GaP, gallium–phosphorus divacancy, charge +2, spin 1, about Cs symmetry, nucleus: P with 4 Ga at 2.36 to 2.37 Å, 3.87 Å from the atom with the most spin by HSE06 (remark: the isotropic part lacks core polarization) => isotropic ³¹P hyperfine coupling constant 15.6 MHz, ³¹P anisotropic hyperfine coupling constant b (A∥ = a + 2b) 7.57 MHz
o-HfO₂ (Pca2₁), carbon-on-oxygen substitution, charge +3, spin 1/2, on the O site with 4 Hf at a mean 2.18 Å, about C1 symmetry, nucleus: O with 4 Hf at 2.11 to 2.33 Å, 2.71 Å from the atom with the most spin by r²SCAN on HSE06 geometries (remark: the electron may be partly the host's own; in a test radical the isotropic part was over 25% off the all-electron value) => ¹⁷O isotropic hyperfine coupling constant -22.2 MHz, anisotropic ¹⁷O hyperfine coupling constant b (A∥ = a + 2b) -6.01 MHz
reaction Ta((CH3)3CN)(N(CH3)2)2(NH3)* → Ta((CH3)3CN)(N(CH3)2)(NH3)* + N(CH3)2* on N-terminated ε-TaN(10-11) by rev-vdW-DF2 (remark: this method puts whole depositions too far uphill) => Δ_rE for separately adsorbed species -0.98 eV
Si₂/NiSi(111) with mixed Ni/Si termination by rev-vdW-DF2 (remark: this method missed its lab check; an adsorbate's atoms are at most weakly bonded to each other) => E_f (vs. SiH₄(g), H₂(g)) -0.87 eV